ωB97M-V//r²SCAN+rVV10 predicts that the reaction W(CO)6 → W(CO)5* + CO at a full inhibitor layer of (dimethylamino)trimethylsilane (bound by SiMe3(NMe2) + H* → SiC3H9* + C2H7N; 2.8 per nm²), less one molecule per cell, on amorphous SiO₂ film surface with an areal OH density of 4.1/nm² (1.45 nm² cell) (remark: not checked against measurements; one patch of a glass that a learned potential made; the slab has a lower form) has an ETS relative to the separated reactants of 0.89 eV, a transition-state energy relative to the adsorbed state of 1.56 eV, a ΔETS = ETS(with inhibitor) − ETS(without inhibitor), best site on each surface of 0.48 eV, a reaction energy to the adsorbed products, relative to the separated reactants of 0.45 eV and an E(separated products) − E(separated reactants) of 0.63 eV.